Computed values

DD-PBE0 on HSE06 geometries run on cubic In2O3, N_i, charge +2, spin 1/2, about C1 symmetry, nucleus: In with 6 O at 2.09 to 2.27 Å, 2.6 Å from the atom with the most spin (remark: the isotropic part lacks core polarization) finished: A_iso(¹¹⁵In) = 88.3 MHz, anisotropic ¹¹⁵In hyperfine interaction constant b (A∥ = a + 2b) = 3.35 MHz
r²SCAN+rVV10 run on α-cristobalite SiO2(101) surface with 4.9 single silanol groups per nm², band of the rock of CH3 bonded to Ga (the lower in wavenumber of 2 such; 2 modes per cell) at the reacting site after the step Hf-O-H* + GaMe3 → Hf-O-GaMe2* + CH4 (earlier: HfCl4 binds at O-H and loses Cl as HCl, then H2O replaces the grafted group's Cl with OH, releasing HCl (three times)), A_cell = 1.6 nm² (remark: not checked against measurements; the product may have lower forms) finished: infrared intensity I⊥ (per cell, field perpendicular to the surface plane) = 7.1 km/mol
DFT-r2SCAN run on m-HfO2, nearest-neighbor Ti_Hf–N_i pair, net magnetization 0 μB (q = +1), 1 μB (q = 0), metastable geometry for q = 0 (remark: one charge is never the lowest (negative U); such barriers missed their lab check, and real ones can be far lower) finished: Marcus-theory energy barrier to electron capture, initial charge +1 = 0.12 eV
PBEsol on rescaled r²SCAN geometries run on WSi2 (I4/mmm), H hopping between interstitial positions (remark: not checked against measurements) finished: classical energy barrier to three-dimensional migration (no ZPE) = 0.78 eV, 3D diffusion barrier with r2SCAN zero-point correction = 0.75 eV